Simulation summary

PBEsol run on Co2Ni3Al3 [Amm2], at 10 GPa finished: longest Ni bond length in the first coordination shell = 2.898 Å, volumetric strain = -4.623 %
MEAM (force field) run on CoFe5Mn2 [P3m1] finished: elastic constant C44 = 38.43 GPa, Poisson's ratio ν_H in the Hill approximation = 0.373, speed of sound (longitudinal, polycrystalline) = 5.425 km s⁻¹, polycrystalline transverse sound velocity = 2.437 km s⁻¹, Debye temperature from elastic wave velocities = 359.6 K
PBEsol run on Hg2Pb2SSe3 [P3m1] finished: CBM effective mass = 0.23 mₑ
DD-RSH-CAM run on Sn2Ge3O8 [C2/m], constrained to the Zn2Ge3O8 lattice finished: calculated direct gap E_g,dir = 3.119 eV
PBEsol run on CrIr3 [P63/mmc], +0.75% uniaxial strain along [0001] finished: cell volume per atom = 13.4 Å³/atom
AM05 run on RuV5Ge2 [P-4m2] finished: D(E) averaged from about 0.2 eV below to about 0.2 eV above E_F = 0.561 states/eV per atom
MACE-MPA-0 (machine-learned potential) run on NiPdCo4 [P-6m2] finished: heat of formation = 0.06 eV/atom
BEEF-vdW run on Pt5Co3 [P4/mmm] finished: heat of formation = -0.09 eV/atom
revTPSS run on NiMoTi2 [P4/mmm] finished: heat of formation = -0.26 eV/atom
SevenNet-l3i5 (machine-learned potential) run on Pt3RhRuLa [Imma] finished: compression modulus = 186 GPa
r²SCAN run on Ga2Rh [Fm-3m], constrained to the RhSn2 lattice (remark: doubtful) finished: Poisson's ratio ν_H in the Hill approximation = 0.157
GFN1-xTB (tight binding) run on AgCu7 [P-6m2], at 12 GPa finished: cell volume per atom = 14.2 Å³/atom